Calculated properties

When orthorhombic BaLa2Te4 [Cmcm] is calculated with r²SCAN+rVV10, the average Bader volume of Ba is 29.8 Å^3, the average Bader volume of La is 23.7 Å^3 and the average Bader volume of Te is 49.5 Å^3.
We ran DFT (r2SCAN) on ScNbSnC [P63mc] and found that its average Bader volume of Sc is 10.7 Å^3, its average Bader volume of Nb is 14.3 Å^3, its average Bader volume of Sn is 27.3 Å^3 and its average Bader volume of C is 14.2 Å^3.
We ran DFT (r2SCAN) on orthorhombic MoNiPt2 [Pmmn] and found that its average Bader volume of Mo is 12.3 Å^3, its average Bader volume of Ni is 10.6 Å^3 and its average Bader volume of Pt is 16.7 Å^3.
When monoclinic EuAcAl3O7 [P2_1] is calculated with DFT (r2SCAN), the average Bader volume of Eu is 19.0 Å^3, the average Bader volume of Al is 3.5 Å^3, the average Bader volume of Ac is 21.4 Å^3 and the average Bader volume of O is 16.6 Å^3.